- Zr3N4 (R-3m): GGA-PBEsol (remark: doubtful) lattice thermal conductivity in the c direction at 300 K 7.409 W/(m·K)
- GaAl2N3 (I4/mmm): r²SCAN (remark: doubtful) lattice thermal conductivity in the c direction at 300 K 21.60 W/(m·K)
- Cd3ZnSe3Te (P3m1): GGA-PBEsol (remark: doubtful) lattice thermal conductivity in the c direction at 300 K 5.639 W/(m·K)
- rhombohedral In3Al2PAs4 (R3m): GGA-PBEsol (remark: doubtful: two programs disagree under PBEsol) lattice thermal conductivity in the c direction at 300 K 11.20 W/(m·K)